Calculated properties

PET-OMat-S+D3(BJ) (machine-learned potential) predicts that ordered Cs$_{0.75}$Rb$_{0.25}$Br$_{2}$ in #8 has a formation energy of -1.52 eV/atom.
PET-OMAD-S (machine-learned potential) gives Cs1 Ga1 Se4 Zn2 in I222 a formation energy of -0.64 eV/atom.
HSE06 hybrid DFT predicts that the Sc-Cd-Ga compound ScCdGa in #187 has a formation energy of -0.42 eV/atom.
PET-OMAD-S (machine-learned potential) gives the Li-Zr compound LiZr$_{3}$ in #194 a formation energy of 0.18 eV/atom.